First-principles data

Crystal & Space group & System & Method & Remark & Result \\
\hline
SiH$_3$I adsorbate on Ru/Si-terminated RuSi(110) in the CsCl structure & - & - & detailed balance with unit sticking on rev-vdW-DF2 & this method missed its lab check on binding energies; a pose with a barely broken bond is lower; some starts fell apart, so it may be short-lived & log₁₀ of the desorption rate coefficient in s⁻¹ at 200 °C -1.8; log₁₀ of the desorption rate coefficient in s⁻¹ at 300 °C 1.4; log₁₀ of the desorption rate coefficient in s⁻¹ at 400 °C 3.6 \\
zinc-blende gallium monoarsenide & - & Na interstitial, q = +1, defect density 1×10²⁰ cm⁻³, RTA at 300 K, without phonon-carrier scattering & r2SCAN + T-matrix and Boltzmann transport & this method missed its lab check on dopants that give free carriers; the defect's scattering is probably a little low & frequency up to which the spectral thermal conductivity integrates to 50% of κ$_{lat}$ 1.6 THz; MFP below which phonons contribute 50% of the lattice thermal conductivity 270 nm \\
free-standing (011) slab of polar orthorhombic (Pca21) Hf$_{0.5}$Zr$_{0.5}$O$_2$ with 8 cation layers & - & polar axis c, Hf and Zr in alternate planes, with 1 × (O replaced by N on the positive face and O replaced by F on the negative face) per 37 Å² cell & r2SCAN on r2SCAN+rVV10 geometries & not checked against measurements & surface formation energy (mean of both faces, relative to the crystal and free HF and NH3 and H2O at 0 K) 1.79 J/m²; energy relative to the bulk monoclinic (P21/c) phase and free HF and NH3 and H2O at 0 K 578.0 meV per cation; energy of the uncleaved crystal above the bulk monoclinic phase (space group P21/c) 54.6 meV per cation; vacuum level difference between the polar faces (positive minus negative) -0.18 eV \\
bare Co(0001) & - & tetrakis(dimethylamido)hafnium adsorbed on a full inhibitor layer of 3-hexyne (bound by hexyne → C6H9* + ½ H2; 3.4 per nm²), 1.47 nm² cell & optB88-vdW//r2SCAN+rVV10 & not checked against measurements & molecular adsorption energy (negative if bound) -0.96 eV \\
clean ruthenium (0001) surface & - & reaction HfCp(NMe2)3 → Hf(C5H5)(NMe2)2* + NMe2* (HfCp(NMe2)3 = (cyclopentadienyl)tris(dimethylamido)hafnium) at a full inhibitor layer of methanesulfonic acid (bound by MeSO3H → CH3SO3* + ½ H2; 5.7 per nm²), surface cell area 1.57 nm², p = 10 Pa & transition-state theory on r2SCAN+rVV10 & not checked against measurements; a structure isn't fully relaxed; an inhibitor lifts off the surface, over an unknown barrier; from a constrained structure, not a true saddle; includes a rearrangement of the surface; the inhibitors move aside, over an unknown barrier; with estimated vibrations & log10 of the prefactor of the reaction from the adsorbed state in s⁻¹ at 250 °C 8.4; log10 of the first-order rate constant for reaction of the adsorbed species, in s⁻¹, at 250 °C -35.8 \\
non-crystalline In–Ga–Zn oxide with [In]:[Ga]:[Zn] = 2:2:1 & - & In atom (bonded to 6 O at 2.06 to 2.64 Å), defect-free, melt-quenched sample 6 & r2SCAN with semicore states & such values missed their lab check, which had only other elements; a learned potential made the glass & ¹¹⁵In quadrupole coupling C_Q (eQV_zz/h) -165 MHz \\
gas-phase dissociative electron attachment e⁻ + ZnEt(NEtMe) → Zn(NEtMe)⁻ + C2H5 & - & - & ωB97M-V//ωB97X-D3(BJ) & not checked against measurements & thermodynamic threshold (T = 0 K) 1.63 eV \\
dimerized (100) surface of Si$_{0.5}$Ge$_{0.5}$ with (2×1) periodicity and one hydrogen atom adsorbed on each dimer atom & - & surface Si atom (bonded to H, Si and Ge, and to Cl of the adsorbate; level with the adsorbate-free surface's top heavy atom) beside reacted Cl2 (split into Cl (on Ge) and Cl (on Si)), θ = 0.82 nm⁻² & HSE06 ΔSCF on r2SCAN+rVV10 geometries & one random arrangement of the alloy; other products may be lower & Si 2p3/2 core-level binding energy (CLBE, from the surface's pre-adsorption vacuum level, aligned to one measured peak) 104.96 eV; Si 2p3/2 chemical shift referenced to the substrate's own Si 2p3/2 line 0.95 eV \\
amorphous InGaZnO$_4$ with a low mass density of 5.53 g cm⁻³ & - & Ga atom (bonded to 4 O; 3.28 Å from the defect) at an O vacancy holding two H (charge +2; as one H on metal and a hydroxyl; the missing O was bonded to 1 In, 1 Ga and 1 Zn; nearest metals Zn at 1.9 Å, In at 2.1 Å, Ga at 2.7 Å, Zn at 3.4 Å and Zn at 3.4 Å) & LAK on r2SCAN geometries & such values missed their lab check; a learned potential made the glass & NQCC C_Q for Ga-71 16.5 MHz \\
non-crystalline SiOCN with 11 atom % H (represented by Si$_{40}$O$_{40}$N$_{18}$C$_{10}$H$_{14}$) & - & reaction Si-O + H2O → Si-OH + H-O of one molecule with one Si-O bond, one representative bond, r = 1.66 Å, attacked atom Si (neighbors O ×2, N ×1, C ×1), leaving atom O (neighbors Si ×2, bond angle 120°) & PBE0-D3(BJ) on r2SCAN+rVV10 geometries & the glass is a bond-switching model; the attacked bond doesn't fully break & calculated supercell bandgap at the Γ point in the transition state 6.16 eV; calculated cell bandgap at the Γ point after the reaction 6.15 eV \\
gas-phase ion-pair formation e⁻ + IO → O⁻ + I⁺ + e⁻ & - & - & B2GP-PLYP-D3(BJ)//ωB97X-D3(BJ) & not checked against measurements & thermodynamic threshold (T = 0 K) 10.93 eV \\
a-Si$_3$N$_4$ with 4.3 NH$_2$ sites and 4.3 NH sites per nm² of surface & - & surface N atom (bonded to H and 2 Si; donating an H bond to N; 1.7 Å below the adsorbate-free surface's top heavy atom) beside reacted CF3COOH (split into C2F3O2 (on Si) and H (on N)), θ = 0.86 nm⁻² & r2SCAN ΔSCF on r2SCAN+rVV10 geometries & its lab check passed, but had no case like this; one small patch, and a learned potential made the glass; the surface is metastable, as it has a lower form; other products may be lower & N 1s core-level binding energy (CLBE, from the surface's pre-adsorption vacuum level, aligned to one measured peak) 401.60 eV; N 1s chemical shift referenced to the substrate's own N 1s line 0.59 eV; initial-state term of ΔE$_B$(N 1s) relative to the substrate line 0.14 eV; final-state relaxation term in BE(N 1s) − BE(substrate N 1s) 0.45 eV \\
gas-phase dissociative ionization e⁻ + BMe2(NMe3) → BMe(NMe3) + CH3⁺ + 2 e⁻ & - & - & PBE0-D3(BJ)//ωB97X-D3(BJ) & not checked against measurements & thermodynamic threshold (T = 0 K) 13.85 eV \\
α-cristobalite SiO2(101) with 4.9 Si-H per nm² & - & etch step (*O)3SiH + HF(g) + NH3(g) → (*O)2SiHF + *OH + NH3(g) (HF breaking the Si-O back bond, with NH3 as the proton's relay), 1.63 nm² surface cell & HSE06-D3(BJ)//r2SCAN+rVV10 with a CCSD(T) cluster correction & not checked against measurements; a better way to the gas may need less & desorption energy E$_{des}$ of the volatile product 0.54 eV \\
(111) surface of iridium with 25% of its fcc hollows occupied by oxygen in a 2×2 superstructure & - & Si atom (in C3H9Si; bonded to 3 C, and to O of the surface) of reacted SiHMe3 (split into C3H9Si (on O) and H (on O)), θ = 0.98 nm⁻² & r2SCAN+rVV10 & other products may be lower & Si-C bond length (min) 1.85 Å; d$_{max}$(Si–C) 1.86 Å; Si–O bond length to the surface 1.71 Å; height relative to the topmost heavy atom of the surface before adsorption 2.3 Å \\
Cu$_2$LiSi & Fm-3m, cubic & - & r2SCAN meta-GGA & not checked against measurements & Li s contribution to the projected density of states at the Fermi level 2 %; Li p-orbital share of the PDOS at E$_F$ 2 %; Cu s contribution to the projected density of states at the Fermi level 5 %; Cu p-orbital share of the PDOS at E$_F$ 9 %; percentage Cu d character of the projected density of states at the Fermi level 26 %; Si s contribution to the projected density of states at the Fermi level 4 % \\
Si-terminated PtSi(011) with one Pt atom 4.0 Å below the surface replaced by Mg & - & lattice constants ordered b < a < c & BEEF-vdW on rescaled rev-vdW-DF2 geometries & the same calculation in rev-vdW-DF2 missed its lab check on pure metals & formation energy of substitutional Mg on the Pt site (referenced to the elemental solids) 1.57 eV \\
an isolated pair of neutral N and Se atoms & - & lowest electronic state found, head-on collision, by centre-of-mass energy & scalar-relativistic r2SCAN & not checked against measurements & distance of closest approach r$_0$ at E = 1000 eV 0.3934 Å; distance of closest approach r$_0$ at E = 3000 eV 0.2475 Å \\
gas-phase ion-pair formation e⁻ + SiCl(NHMe) → SiCl⁻ + NHMe⁺ (rearranged) + e⁻ & - & - & PBE0-D3(BJ)//ωB97X-D3(BJ) & not checked against measurements & thermodynamic threshold (T = 0 K) 8.94 eV \\
aqueous [MoO(H2O)5]²⁺ & - & octahedral, singlet & ωB97M-V/SMD//B3LYP-D4 with 12 explicit outer waters & a structure keeps a stray imaginary mode & mean total intrinsic atomic orbital (IAO) charge of the outer-shell waters 0.68 e \\
Hf$_{0.5}$Zr$_{0.5}$O$_2$ (polar orthorhombic Pca2₁) doped with Ca on 3.12% of the cation sublattice and charge-balanced by vacancies on 1.56% of O sites & - & single-domain (001) epitaxial film at +1% in-plane biaxial strain, single Zr$_{16}$Hf$_{15}$CaO$_{63}$ SQS, 1 ∥ long axis, 3 ∥ polarization defined relative to the fluorite phase & r2SCAN meta-GGA & not checked against measurements & piezoelectric constant e$_{33}$ -1.55 C m⁻²; piezoelectric constant e$_{31}$ -2.24 C m⁻²; piezoelectric constant e$_{32}$ -1.73 C m⁻²; piezoelectric constant e$_{15}$ -0.41 C m⁻²; piezoelectric constant e$_{24}$ 0.55 C m⁻² \\
clean tungsten (110) surface & - & MoO2Cl2 adsorbed on a full inhibitor layer of acetic acid (bound by AcOH → C2H3O2* + ½ H2; 7.4 per nm²), 1.48 nm² supercell & rev-vdW-DF2//r2SCAN+rVV10 & not checked against measurements; the adsorbed precursor is ionized, so this holds only at about one per cell & molecular adsorption energy (negative if bound) -0.73 eV \\
gas-phase dissociative ionization e⁻ + YCl2(NHMe) → YCl(NHMe)⁺ + Cl + 2 e⁻ & - & - & PBE0-D3(BJ)//ωB97X-D3(BJ) & not checked against measurements & thermodynamic threshold (T = 0 K) 11.20 eV \\
interstitial H near the interface of SiO2 on 4H-SiC(1-100) & - & 2.0 Å into the 4H-SiC from interface 1, bonded to 1 C + 1 Si at charge +1, bonded to 1 C at charge -1 & HSE06 hybrid DFT & one site in one model; a metastable level; this method missed its lab check; includes rebonding & optical transition level for charge +1 → 0 above E$_V$ of 4H-SiC 2.71 eV; ionic relaxation energy in charge state 0 after a vertical transition from charge state +1 0.79 eV; optical transition level for charge 0 → +1 above E$_V$ of 4H-SiC 0.98 eV; ionic relaxation energy in charge state +1 after a vertical transition from charge state 0 0.94 eV; 1D configuration coordinate offset ΔQ, charge states +1/0 2.9 amu^½ Å \\
reaction H2* + Cl* → HCl* + H* on Si-terminated hexagonal MoSi2(10-11) & - & - & rev-vdW-DF2 & not checked against measurements & reaction energy with each species adsorbed separately 0.69 eV \\
HfO$_2$ (polar orthorhombic Pca2₁) doped with Er on 6.25% of the cation sublattice and charge-balanced by vacancies on 1.56% of O sites & - & zero stress, single Hf$_{30}$Er$_2$O$_{63}$ SQS cell, homogeneous polarization switching with polar and spacer layers interchanged & r2SCAN+rVV10 & not checked against measurements & total energy change on polarization reversal with the dopant configuration frozen 15.3 meV per formula unit; ferroelectric polarization P$_s$ along c, half of the total reversal 2P_s 49.8 μC/cm² \\
MoNI$_2$_ads + H_ads → MoNI_ads + HI_ads on Mo$_2$N(001) (β phase, Mo/N-terminated) & - & - & harmonic transition-state theory on rev-vdW-DF2 & this method missed its lab check on barriers; only an estimate, as no saddle converged & log10 of the forward rate constant in s⁻¹ at 200 °C, per site at unit coverages -8.3; log10 of the forward rate constant in s⁻¹ at 300 °C, per site at unit coverages -4.6; log10 of the forward rate constant in s⁻¹ at 400 °C, per site at unit coverages -2.0; log10 of the reverse rate constant in s⁻¹ at 300 °C, per site at unit coverages 11.0 \\
non-crystalline In–Ga–Zn oxide with [In]:[Ga]:[Zn] = 1:3:2 & - & In atom (bonded to 4 O at 2.01 to 2.12 Å), defect-free, melt-quenched sample 1 & r2SCAN with semicore states & such values missed their lab check, which had only other elements; a learned potential made the glass & ¹¹⁵In quadrupole coupling C_Q (eQV_zz/h) -312 MHz \\
monoclinic P21/c HfO$_2$ with Zr replacing 75% of the cations, the Zr filling neighbouring cation planes one after another, normal to the polar phase's c axis & - & no applied stress or strain, modeled with a Zr$_{24}$Hf$_8$O$_{64}$ cell & r2SCAN+rVV10 & - & ECN(Zr) 6.7; mean bond length of zirconium atoms 2.141 Å; ECN(Hf) 6.7; mean bond length of hafnium atoms 2.129 Å; ECN(O) 3.4; mean bond length of oxygen atoms 2.139 Å \\
clean anatase TiO$_2$(101) surface & - & ordered monolayer of the carboxylic acid C11H5F17O2 (R-COOH → RCOO* + H*, R = 1H,1H,2H,2H-perfluorodecyl, H* on a surface anion), molecules packed at 2.58 per nm², 1 to a cell & rev-vdW-DF2 & this kind of calculation missed its lab check & molecular layer thickness, taken as the vertical distance from the uncoated surface's top atom to the layer's top atom, H not counted 10.9 Å \\
aqueous half-reaction [WO4]²⁻ + 2 H2O + H⁺ + e⁻ ⇌ [WO(OH)5]²⁻ & - & - & ωB97M-V/SMD//B3LYP-D4 with no outer waters & this method missed its lab check; the method's mean absolute error on like measurements is 0.49 V & standard reduction potential E° versus the standard hydrogen electrode -1.07 V \\
bare NiAl(110) & - & Cl atom (bonded to Al of the surface; one of 2 alike) of reacted SnCl4 (split into Cl3Sn (on Al and Ni) and Cl (on Al and Ni)), coverage 1.08 per nm² & r2SCAN ΔSCF on r2SCAN+rVV10 geometries & its lab check passed, but had no case like this; other products may be lower & Cl 2p3/2 core-electron binding energy (CEBE) from E$_F$ on a scale anchored to one measured line 198.09 eV \\